Computed values

[r2SCAN meta-GGA] Te diffusion in bulk Rh (remark: this method missed its lab check): Te–V pair migration energy (Rh sites) = 1.90 eV